Formula & Symmetry & Case & Functional & Lowest optical phonon frequency at Γ (imaginary shown as negative) [cm-1] & Orientationally averaged electronic relative permittivity εr,∞ & Mean long-wavelength refractive index & ne − no \\
\hline
Na3OCl & Pm-3m & +1% biaxial strain in the (001) plane & r²SCAN & 70.04 & 2.652 & 1.629 & -0.003 \\